[GGA-PBEsol] α-NiS [P63/mmc], (11-20) surface, 5.1 Å film: density of states within about 0.4 eV of the Fermi energy = 0.772 states/eV per atom
[GGA-PBEsol] Al2PAs [R3m], +1.2% biaxial epitaxial strain on (0001), i.e. {111} referred to the cubic parent cell: calculated max. energy gap near E_F = 1.325 eV, calculated energy gap between occupied and unoccupied states = 1.325 eV
[r²SCAN] OsGa3 [P42/mnm]: calculated minimum vertical band gap = 1.135 eV
[PET-OMat-S (machine-learned potential)] Pt2GeSi [Pmn21]: cell volume per atom = 16.1 Å3/atom
[GGA-PBE] (001) ZnBi surface [Pbca], 8.3-Å-thick slab: E_vac − E_VBM = 3.99 eV
[GGA-PBEsol] TaC, (110) film, about 8 Å thick, with Ti for the outermost Ta: density of states within about 0.2 eV of the Fermi energy = 0.347 states/eV per atom
[GGA-PBEsol] (110) TiVN2 surface [P4/mmm], 8.3-Å-thick slab: E_vac − E_F = 3.31 eV
[LDA] ScAlN2 [P3m1], substitutional Se on the N site (site 2 of 6), 1 in every 18 substituted (remark: doubtful: it includes the strain energy of another functional's geometry): ΔE_sub = 3.98 eV